At the r²SCAN level, InRhFeZr (No. 216) shows a bulk elastic modulus of 178 GPa.
According to SOGGA, Si5Se5S (No. 8) has an E_form of -0.15 eV atom⁻¹.
At the HSE level, Y5SiSe4 (I4/m) shows a calculated energy band gap of 0.00 eV.
According to r²SCAN, AlGa3BAs5 (No. 160) has an E_form of -0.29 eV atom⁻¹.